TPSS run on In3GaSe4 (I-42m) finished: formation enthalpy = -0.50 eV per atom
SevenNet-0 (machine-learned potential) run on C7GeSi6 (R3m) finished: formation enthalpy = -0.18 eV per atom
PET-OMat-S (machine-learned potential) run on GaAlN2 (P3m1), P3m1 order with 17% unlike pairs finished: formation enthalpy = -0.99 eV per atom
GGA-PBE run on HfTi2V2N5 (R3m) finished: formation enthalpy = -1.41 eV per atom
revPBE run on In4AlN3As2 (R3m) finished: formation enthalpy = 0.03 eV per atom
GGA-PBEsol run on NbO8TaV2 (Imm2), FM state finished: formation enthalpy = -2.66 eV per atom
PET-MAD-S 1.6 (machine-learned potential) run on Mg2SrTl (P4/mmm) (remark: doubtful: it relaxed to a cell whose proportions differ from the given one's by over 8%) finished: formation enthalpy = -0.09 eV per atom
GGA-PBE run on Ru3PtNi3Ge4 (P3m1) (remark: doubtful: it includes the strain energy of another functional's geometry) finished: formation enthalpy = -0.14 eV per atom